Simulation summary

[r2SCAN+rVV10//rev-vdW-DF2] reaction Ti(CH3CH(CH3)O)3(NH2)* → Ti(CH3CH(CH3)O)3* + NH2* on N/Ti-terminated TiN(100) (remark: this method puts whole depositions too far uphill): ΔE_rxn (species adsorbed separately) = 1.81 eV
[optB88-vdW on rev-vdW-DF2 geometries] bare W(110) surface, ordered monolayer of the phosphonic acid C8H19O3P (R-PO(OH)2 → RPO3* + H2, R = octyl), 3.54 molecules per nm², 1 per cell (remark: not checked against measurements; noisy by about 0.05 eV): WF of the uncoated surface = 5.06 eV
[rev-vdW-DF2] decomposition of adsorbed SiHCl3 to adsorbed SiCl3 and adsorbed H on silicon-terminated TiSi(210) (indexed with b < c < a) (remark: this method missed its lab check): energy barrier for the surface reaction from the adsorbed initial state = 0.02 eV, transition-state level on the energy profile, with the gas-phase reactant as zero = -1.43 eV
[ωB97M-V//ωB97X-D3(BJ)] gas-phase dissociative ionization e⁻ + W(CO)4(CNMe) → W(CO)3(CNMe)⁺ + CO + 2 e⁻, CNMe: methyl isocyanide (remark: not checked against measurements; far from the other functionals): thermochemical threshold Eth(0 K) = 8.74 eV
[HSE06-D3(BJ)//r2SCAN+rVV10] β-Si3N4(0001) slab capped with 6.0 NH2/nm² and 6.0 NH/nm², etch step (*N)2(*NH)Si(OH) + H2O(g) → (*N)2Si(OH)2···*NH2 (H2O adding across the Si-N back bond (to *NH), with a neighbouring group of the surface as the proton's relay), 1.50 nm² cell: calculated E_gap (thin slab, incl. surface states, before reaction) = 4.39 eV, E_HOMO (slab, before reaction, vs. vacuum) = -5.08 eV, lowest unoccupied level of the slab relative to the vacuum level before reaction = -0.69 eV, calculated electronic gap of the thin slab model at the TS geometry, counting surface states = 4.05 eV, calculated electronic gap of the thin slab model with surface-bound products, counting surface states = 4.31 eV
[optB88-vdW//r2SCAN+rVV10] bare Ru(0001), reaction SiMe3(NHSiMe3) → C6H18NSi2* + H* (by C-H scission; SiMe3(NHSiMe3) = hexamethyldisilazane), 1.01 nm² cell (remark: r2SCAN+rVV10 missed its lab check on barriers): activation energy Ea referenced to the adsorbed state = 0.63 eV, TS energy relative to separated reactants = -0.25 eV
[optB88-vdW//rev-vdW-DF2] reaction Ru(chd)(CO)3* → Ru(CO)3* + chd* on Ru/Si-terminated CsCl-type RuSi(110), chd: 1,3-cyclohexadiene (remark: the same calculation in rev-vdW-DF2 missed its lab check; the path may rise further; only an estimate, as no saddle converged): energy barrier for the surface reaction from the adsorbed initial state = 0.27 eV, transition-state level on the energy profile, with the gas-phase reactant as zero = -0.46 eV
[RPBE//r2SCAN+rVV10] otherwise bare Si(001)-(2×1), reaction SbH* → Sb* + H* (decomposition of an adsorbed fragment; the group's H moves to a surface Si atom that is two bonds from its site) bridging the two atoms of one dimer (Si and Si), 2.36 nm² cell (remark: r2SCAN+rVV10 missed its lab check on barriers): Ea = 0.37 eV, backward reaction barrier = 0.77 eV
[PW6B95-D3(BJ)//ωB97X-D3(BJ)] gas-phase reaction C6H5NH2 + Si(OCH3)(OSiH3)3 → Si(OH)(OSiH3)3 + C6H5NHCH3, second reactant: a molecular model of a methoxy group; surface modeled: silica (remark: not checked against measurements): ΔH of reaction at 298 K = -23.6 kJ/mol
[HSE06 hybrid DFT] an O vacancy with 2 N in place of 2 O beside it near the interface of amorphous SiO2 on amorphous InGaZnO4 (model 2), 6.6 Å into the amorphous InGaZnO4 from interface 1 (remark: one site in one model; one charge is only metastable; the defect moves or rebonds away from this site; an unsure charge correction; this method missed its lab check): Fermi level above the amorphous InGaZnO4 VBM at which charge states +2 and +1 have equal formation energy = 4.37 eV
[a mean-field microkinetic model on optB88-vdW//rev-vdW-DF2 (worse than guessing on published processes)] TiAl thermal ALD (Ti(CH3)Cl3 → Al(CH3)2Cl → H2) on Al-terminated gamma-TiAl(110), doses: 10 Pa for 2 s then 100 Pa for 10 s then 100 Pa for 10 s, with 5 s purges (remark: this model missed its lab check; growth from the precursor alone may be false; the model has no sink for the precursor's carbon, so any that stays limits growth; saturation is unsure, as dense layers rebuild the surface; no growth of TiAl, with solid TiC favoured; that may be false, as this functional puts deposition too far uphill; the precursor alone deposits more if its residues can form a compound): net GPC (Al, 200 °C) = 0.00 atoms/nm², net GPC (Ti, 200 °C) = 0.00 atoms/nm²
[ωB97M-V//PBE0-D3(BJ)] gas-phase reaction [WI5]2 → 2 WI5 (remark: not checked against measurements; a ground state's spin is unsure): dissociation enthalpy at 298 K = 50.3 kJ/mol, Gibbs energy change on reaction at 298 K and 1 bar = -17 kJ/mol, Gibbs energy change on reaction at 500 K and 1 bar = -68 kJ/mol, Gibbs energy change on reaction at 700 K and 1 bar = -118 kJ/mol
[harmonic transition-state theory on optB88-vdW//rev-vdW-DF2] dissociation step *Ir(CH2CHCH)(CO)3 → *Ir(CO)3 + *CH2CHCH on the (111) facet of Ir (remark: the same calculation in rev-vdW-DF2 missed its lab check on barriers): log10 of the forward rate constant in s⁻¹ at 200 °C = 12.9, log10 of the forward rate constant in s⁻¹ at 300 °C = 12.9, log10 of the forward rate constant in s⁻¹ at 400 °C = 12.9, log10(k_rev/s⁻¹) at 300 °C, per site at unit coverages = 7.3
[B2GP-PLYP-D3(BJ)//ωB97X-D3(BJ)] the gas-phase ion-pair formation e⁻ + TiF4(NCMe) → TiF4⁻ + MeCN⁺ + e⁻, NCMe: acetonitrile (remark: not checked against measurements): thermochemical threshold Eth(0 K) = 10.98 eV
[rev-vdW-DF2] elementary step Mo(NH2)I* → Mo(NH)I* + H* on β-Mo2N(001) (Mo/N termination) (remark: the program warned about an electronic state): N–H distance in the transition state, breaking bond = 1.44 angstrom, transition-state imaginary-mode wavenumber with immobile slab atoms, sign dropped = 1341 1/cm, net Bader charge of the adsorbate at the transition state = -0.61 e, zero-point vibrational energy correction to the forward reaction barrier = -0.21 eV
[HSE06 on r2SCAN geometries] non-crystalline In-Ga oxide of metal composition In:Ga = 1:1, O atom (neighbours Ga at 1.82 Å (which has 4 O), Ga at 2.05 Å (5 O), In at 2.19 Å (5 O); 2.48 Å from the defect) at an O vacancy holding one H (charge -1; as H on metal; the missing O was bonded to 1 In and 2 Ga; nearest metals In at 1.5 Å, Ga at 1.7 Å, Ga at 2.7 Å, Ga at 3.5 Å and In at 3.7 Å) (remark: such values missed their lab check; a learned potential made the glass; metals trap two of the electrons, and in HSE06 such forms are almost never as stable as charge +1): ¹⁷O QCC (C_Q) = 5.97 MHz, asymmetry parameter of the nuclear quadrupole interaction = 0.09
[PBEsol on rescaled r2SCAN geometries] TiSi2 (Fddd), C bound to the Ti vacancy (remark: not checked against measurements): base-10 logarithm of the number of vacancies per host atom needed to bind half of the carbon atoms at 100 °C = -7.2, base-10 logarithm of the number of vacancies per host atom needed to bind half of the carbon atoms at 400 °C = -4.3, base-10 logarithm of the number of vacancies per host atom needed to bind half of the carbon atoms at 800 °C = -3.0
[r2SCAN meta-GGA] Si2N2O (Cmc21), N on O's site next to interstitial H, charge 0 (remark: such values missed their lab check; the frozen core may make Si's shifts 10 to 20% too large): initial-state Si 2p core-level binding-energy shift relative to the perfect crystal, averaged over 2 atoms 1.9 Å from the defect center = -0.28 eV, initial-state Si 2p core-level binding-energy shift relative to the perfect crystal, averaged over 2 atoms 3.5 Å from the defect center = -0.01 eV, initial-state Si 2p core-level binding-energy shift relative to the perfect crystal, averaged over 2 atoms 3.8 Å from the defect center = 0.06 eV
[r2SCAN meta-GGA] amorphous form of InGaZnO4, O atom (bonded to 1 In and 2 Ga; 3.54 Å from the defect) at interstitial H (charge +1; as a hydroxyl; nearest metals Zn at 2.5 Å, Ga at 2.5 Å, In at 2.6 Å, In at 3.4 Å and In at 3.4 Å) (remark: such values missed their lab check; a learned potential made the glass): ¹⁷O QCC (C_Q) = -3.74 MHz, asymmetry parameter of the nuclear quadrupole interaction = 0.61
[transition-state theory on rev-vdW-DF2//r2SCAN+rVV10] hydroxylated monoclinic HfO2(-111), with 2.3 terminal OH and 2.3 bridging OH per nm², reaction O-H* + (O)2Hf(C5H5)(NMe2)* → (O)3Hf(C5H5)* + HNMe2 (later ligand exchange; following O-H* + HfCp(NMe2)3 → O-Hf(C5H5)(NMe2)2* + HNMe2 and then O-H* + O-Hf(C5H5)(NMe2)2* → (O)2Hf(C5H5)(NMe2)* + HNMe2; the grafted Hf is bonded to three O of the surface), 1.31 nm² cell (remark: r2SCAN+rVV10 missed its lab check on barriers; the products lie above the transition state): log10 of the rate constant in s⁻¹ at 100 °C = -3.1, log10 of the rate constant in s⁻¹ at 200 °C = 0.4, log10 of the rate constant in s⁻¹ at 300 °C = 2.6, log10 of the rate constant in s⁻¹ at 400 °C = 4.2
[HSE06 ΔSCF on r2SCAN+rVV10 geometries] gaseous dichlorosilane (SiH2Cl2), Cl atom (bonded to Si; one of 2 alike), isolated molecule: Cl 2p3/2 XPS binding energy on the vacuum scale with single-line experimental calibration = 206.44 eV, Cl 2p3/2 binding energy shift relative to Cl bonded to H in gas-phase HCl = -0.95 eV
[r2SCAN meta-GGA] amorphous form of In2O3, In atom (bonded to 6 O; 3.71 Å from the defect) at interstitial H (charge -1; as H on metal; nearest metals In at 1.8 Å, In at 2.0 Å, In at 2.2 Å, In at 3.0 Å and In at 3.4 Å) (remark: not checked against measurements; a learned potential made the glass; usually not the lowest form at this charge; includes a lasting rearrangement of the glass; without the cell's charged background, about 0.2 eV higher per unit of positive charge; with the core hole its sign may differ): initial-state contribution to the In 1s binding energy shift from the average over In atoms in the defect-free film = -0.35 eV, initial-state indium 1s core-electron binding energy minus that of the same atom without the defect = -0.09 eV
[LAK] PdNbSi (Pnma), r2SCAN structure, axes b < a < c: ballistic-limit conductance per cross-sectional area, current crossing the (001) plane = 0.418 ×10¹⁵ S/m², ballistic-limit conductance per cross-sectional area, current crossing the (100) plane = 0.410 ×10¹⁵ S/m², ballistic-limit conductance per cross-sectional area, current crossing the (010) plane = 0.384 ×10¹⁵ S/m², ballistic-limit conductance per cross-sectional area, current crossing the (110) plane = 0.381 ×10¹⁵ S/m², ballistic-limit conductance per cross-sectional area, current crossing the (101) plane = 0.419 ×10¹⁵ S/m², ballistic-limit conductance per cross-sectional area, current crossing the (011) plane = 0.383 ×10¹⁵ S/m²
[rev-vdW-DF2 on r2SCAN+rVV10 geometries] amorphous silicon nitride with 20 at.% incorporated H (SiN:H, simulated as Si44N62H26), reaction Si-N + H2O → Si-OH + H-N of one molecule with one Si-N bond, lowest found in a search over such bonds (remark: barely checked against measurements; the glass is a bond-switching model; probably about 0.2 eV too low, to judge by coupled cluster on molecules; includes a lasting rearrangement of the glass): energy of the activated complex relative to the free gas and the bare glass = 0.08 eV